DFT results

compound  symmetry  system  theory  remark  result
amorphous InGaZnO4 (cooled at 270 K/ps)  -  O atom (neighbours Ga at 1.81 Å (which has 4 O), Ga at 1.82 Å (4 O), Zn at 2.00 Å (4 O); 2.37 Å from the defect) at an O vacancy (charge +2; the missing O was bonded to 1 In, 1 Ga and 1 Zn; nearest metals Zn at 2.0 Å, In at 2.3 Å, Ga at 2.5 Å, Zn at 3.1 Å and In at 3.3 Å)  r2SCAN ΔSCF  not checked against measurements; a learned potential made the glass; without the cell's charged background, about 0.2 eV higher per unit of positive charge  ΔE_B(O 1s) with respect to the pristine-film O average 1.03 eV
gaseous Si(CF3)4  -  -  PBE0-D3(BJ)  -  magnitude of the dipole moment 0.00 D; HOMO level -10.52 eV; theoretical E_gap (HOMO-LUMO) 9.66 eV; zero-point vibrational correction 152.0 kJ mol⁻¹; S° at T = 298 K 549 J/(mol K); harmonic frequency of the strongest IR band 1209 cm⁻¹
H-transfer step from adsorbed CHNH2 to the Ru(10-15) surface, CHNH2* → CHNH* + H*  -  -  rev-vdW-DF2  this method missed its lab check  reaction barrier measured from the adsorbed reactant 0.71 eV
SiH3SiHSiH3 adsorbed on Si-terminated C49-TiSi2(021) (axes a < c < b)  -  -  optB88-vdW//rev-vdW-DF2  the same calculation in rev-vdW-DF2 missed its lab check  formation energy ΔE_f with respect to gaseous SiH4 and H2 -1.08 eV
reaction Ti(CH3)Cl3(g) + 4 Al(CH3)3(g) + 7/2 H2(g) → TiAl(s) + 3 Al(CH3)2Cl(g) + 7 CH4(g)  -  -  CCSD(T) with measured sublimation enthalpies and rev-vdW-DF2's formation energy of the solid  -  ΔH_298K for the reaction -5.40 eV
amorphous HfO2 surface with an OH density of 6.7 nm⁻²  -  dimethylbis(methylcyclopentadienyl)hafnium adsorbed on a full inhibitor layer of butanethiol (bound by BuSH + OH* → C4H9S* + H2O; 3.3 per nm²), A = 1.19 nm² per cell  ωB97M-V//r2SCAN+rVV10  not checked against measurements; one patch of a glass that a learned potential made  molecular E_ads, negative for exothermic adsorption -0.96 eV
Mo(CO)⁻ + Cl dissociation channel of electron attachment to an isolated MoCl(CO) molecule  -  -  CCSD(T)//ωB97X-D3(BJ)  not checked against measurements; a ground state's spin is unsure  0 K thermochemical limit for the reaction 3.79 eV
Zn-Si co-doped wurtzite AlN with 16.7% Zn and 16.7% Si on the cation sites  -  film orientation (0001), +1% biaxial strain, Al32Zn8Si8N48 simulation cell, one quasi-random structure  PBEsol  not checked against measurements  lattice constant a 3.136 Å; lattice parameter c 4.978 Å
Al(N(CH3)2)2Cp adsorbed on the Al/Ir-terminated IrAl(110) surface  -  -  rev-vdW-DF2  -  maximum C-N bond length within the adsorbate 1.48 Å; longest intra-adsorbate C-C bond length 1.52 Å; internal Al-C bond length of the adsorbate 2.19 Å
isolated Se⁰–Sb⁰ atom pair  -  lowest-energy electronic solution found, classical scattering integral over the repulsive part of the pair potential, energy as E_CM  scalar-relativistic CCSD(T)  not checked against measurements  momentum-transport cross section for collisions at 100 eV 4.92 Å²; momentum-transport cross section for collisions at 300 eV 3.10 Å²
dissociation of Rh(acac)2* into Rh(CH3C(O)CHC(CH2)O)(acac)* and H* on the Rh(111) surface  -  acac: acetylacetonate  r2SCAN+rVV10//rev-vdW-DF2  the same calculation in rev-vdW-DF2 missed its lab check; the slab's lower magnetic state isn't used  reaction barrier measured from the adsorbed reactant 0.39 eV
aqueous species GeF3(OH)3²⁻  -  octahedral structure, 2S + 1 = 1  B3LYP-D4/C-PCM with no outer waters  -  minimum bond length r_min(Ge–F) 1.874 Å; maximum Ge–F bond length 1.893 Å; shortest Ge–O(hydroxo) bond distance 1.874 Å; longest Ge–O(hydroxide) bond length 1.888 Å
w-GaN:La with La at 8.33% of cation sites  -  film orientation (0001), -1% biaxial strain, Ga44La4N48 simulation cell, one quasi-random structure  PBEsol  the same calculation in r2SCAN+rVV10 missed its lab check  high-frequency dielectric constant perpendicular to the c axis 6.28; ε∞ (E ∥ c) 6.51
Sr in place of Hf at the 180° domain wall on (100) in polar orthorhombic (Pca21) HfO2  -  with the tetragonal pattern kept and the polar layers in register, charge -2, defect at (0, 0, 0) of the non-polar parent's cell, one defect per 51 Å² of wall, wall moving with oxygen staying in its cation tetrahedron  LDA on r2SCAN+rVV10 geometries  not checked against measurements; the fixed cell favours places midway through a step; depends on the cell's width; uncorrected for its images' field, which can attract the wall  E_b (wall step through the defect, easier direction) 0.021 eV; domain-wall step barrier through the defect, harder direction 0.022 eV; E_a for domain-wall motion past the defect (overall, easy direction) 0.474 eV; E_a for domain-wall motion past the defect (overall, hard direction) 0.483 eV
indium phosphide  P63mc  1/3[-12-10](10-10) slip, interlayer distance across the slip plane: 2.41 Å  PBEsol on r2SCAN geometries  not checked against measurements  unstable stacking energy, atoms relaxed laterally as well as along the fault normal 882 mJ/m²
SiCl2OH* → SiCl2* + OH* on Si-terminated Mo3Si(110)  -  -  rev-vdW-DF2  this method missed its lab check  reaction barrier measured from the adsorbed reactant 0.61 eV
gas-phase dissociative electron attachment e⁻ + ZnEt2(OH2) → ZnEt(OH2) + C2H5⁻  -  -  r2SCAN-D4//ωB97X-D3(BJ)  not checked against measurements  0 K thermochemical limit for the reaction 3.09 eV
MoBr/Mo(110)  -  -  rev-vdW-DF2  this method missed its lab check; some starts fell apart, so it may be short-lived  formation energy relative to Mo(s), HBr(g) and H2(g) -0.94 eV
the reaction SiCl2F* → SiClF* + Cl* on Si-terminated PtSi(011) (axes b < a < c)  -  -  harmonic transition-state theory on rev-vdW-DF2  this method missed its lab check on barriers  log10 of the rate constant of the forward reaction in s⁻¹ at 200 °C 9.1; log10 of the rate constant of the forward reaction in s⁻¹ at 300 °C 9.7; log10 of the rate constant of the forward reaction in s⁻¹ at 400 °C 10.2; log10 of the reverse rate constant in s⁻¹ at 300 °C, per site at unit coverages 6.7
Si-C bond-breaking step in wet etching of low-k SiCOH (modeled by the SiF3-CH3 cluster) by aqueous OH⁻  -  1 M etchant, 3 more waters treated explicitly, associative channel  DLPNO-CCSD(T)/CBS//B3LYP-D4 plus ωB97M-V/SMD solvation  this method missed its lab check; the change with temperature is unreliable  log10 of the per-bond transition state theory rate in s⁻¹ at 80 °C in 1 M etchant -9.3
the gas-phase abstraction SiH(CH3)3 + H → Si(CH3)3 + H2  -  -  transition-state theory with Eckart tunneling on PBE0-D3(BJ)//ωB97X-D3(BJ)  a lower saddle may exist  log10 of the high-pressure-limit rate constant (cm³ molecule⁻¹ s⁻¹) at 100 °C -10.3; log10 of the high-pressure-limit rate constant (cm³ molecule⁻¹ s⁻¹) at 200 °C -10.2; log10 of the high-pressure-limit rate constant (cm³ molecule⁻¹ s⁻¹) at 300 °C -10.2; log10 of the high-pressure-limit rate constant (cm³ molecule⁻¹ s⁻¹) at 400 °C -10.1
O on N's site in a stack of amorphous HfO2 between TiN(001) electrodes  -  in the electrode's outer plane at interface 1, at a site bonded to 5 Ti, 8.6×10¹³ per cm²  PBEsol  one site in one model  Bader charge on O -1.33 e
NH adsorbed on N-terminated ε-TaN(10-11)  -  -  rev-vdW-DF2  -  nearest-neighbour N_ads–Ta_surf distance 2.10 Å; internal N-H bond length of the adsorbate 1.03 Å
boron nitride  F-43m  carbon-vacancy pair (C_N–V_B), minimum-energy configuration at every charge state  HSE06  not checked against measurements  relaxation volume ΔV_rel of the -2 charge state, Fermi energy at the valence band edge 3.2 Å^3; Ω_rel for q = -2 with E_F at the conduction-band minimum 2.2 Å^3; biaxial strain coefficient of the formation energy ((001) plane, tensile strain positive) in charge state -2, Fermi energy at the valence-band maximum -127 meV/%; rate of change of the formation energy with uniaxial-stress tensile strain along [110], q = -2, Fermi energy at the valence band edge, lowest value over orientations -132 meV/%; maximum strain derivative of the defect formation energy over orientations, uniaxial tension along [110], charge state -2, Fermi level at the VBM 4 meV/%